When AgFeLa<sub>3</sub> in C2/m is calculated with r2SCAN meta-GGA, the slope of ln(magnetic moment) vs. ln(volume) is 1.04 and the bulk modulus (K) is 33.3 GPa.

When B<sub>2</sub>F<sub>3</sub>Gd<sub>3</sub>O<sub>6</sub> in C2/c is calculated with HSE06 hybrid DFT, the calculated E<sub>g</sub> is 7.36 eV.

We ran r2SCAN meta-GGA on BaIn<sub>2</sub>Mg<sub>3</sub> in P6<sub>3</sub>/mmc and found that its V<sub>zz</sub>(Ba) is -2.35 ×10²¹ V/m², its asymmetry parameter η of the Ba EFG tensor is 0.00, its modulus of the barium nuclear quadrupole coupling e²Qq/h is 13.4 MHz, its position of the highest-frequency peak in the barium NQR spectrum is 6.70 MHz, its V<sub>zz</sub>(In) is 5.45 ×10²¹ V/m² and its asymmetry parameter η of the In EFG tensor is 0.00.

When LiNSTh in P4/nmm is calculated with HSE06 hybrid DFT, the calculated E<sub>g</sub> is 3.10 eV.